Calculated properties

S3Ti2 (space group P21/m) was studied in r2SCAN+rVV10, where its cell volume per atom equals 17.6 Å³/atom.
CoFe3O10V2 (space group P21/c) was studied in r2SCAN+U, where its cell volume per atom equals 12.2 Å³/atom.
Within r2SCAN meta-GGA, Sr5Sb4 (space group Cmce) (no spin) is found to have a calculated bandgap of 0.35 eV.
Within r2SCAN meta-GGA, Ti5FeSb3 (space group P63/mcm) is found to have a formation enthalpy of -0.51 eV/atom.